First-principles data

| Compound | System | Theory | Remark | Nearest-neighbor Si-F distance (charge state 0) [Å] | Si displacement from the ideal lattice site, charge state 0 [Å] | Nearest-neighbor Si-Y distance (charge state -1) [Å] | Si displacement from the ideal lattice site, charge state -1 [Å] | Nearest-neighbor Si-Y distance (charge state -2) [Å] | Si displacement from the ideal lattice site, charge state -2 [Å] |
|---|---|---|---|---|---|---|---|---|---|
| β-YF3 | Si dopant on a F site (SiF), on the 4c site with 3 Y + 8 F neighbours at a mean 2.63 Å | DFT-HSE06 | this charge state isn't settled | 1.98 | 0.56 | 2.59 | 0.27 | 2.65 | 1.08 |